Computed values

[DFT (r2SCAN)] Rh in Fm-3m, Ti-H pair (Ti on Rh's site and interstitial H), 108-site supercell, 2.07 Å apart, sharing 4 host neighbours, H beside 5 Rh: minimum H-Rh distance = 1.86 Å